{"compound": "cubic diamond (carbon)", "system": "substitutional Pd impurity (PdC), charge -2, spin 1, about C3v symmetry, nucleus: C with 4 C at 1.52 to 1.55 Å, 4.0 Å from the atom with the most spin, mean of 3 alike", "method": "PBEsol on HSE06 geometries", "isotropic ¹³C hyperfine coupling a [MHz]": 11.3, "axial ¹³C hyperfine coupling b (A∥ = a + 2b) [MHz]": 0.98, "net spin on the atom (in its Voronoi cell) [electrons]": 0.017}
{"compound": "4H-silicon carbide", "system": "defect pair of C-site N and C on the Si site (NC–CSi), 4H polytype, charge 0, spin 1/2, on the hexagonal site of C and the quasi-cubic site of Si, about Cs symmetry, nucleus: C with 3 C at 1.57 Å, part of the defect and with the most spin", "method": "r2SCAN on HSE06 geometries", "remark": "in a test radical the isotropic part was over 25% off the all-electron value", "isotropic ¹³C hyperfine coupling a [MHz]": 165, "axial ¹³C hyperfine coupling b (A∥ = a + 2b) [MHz]": 66.0}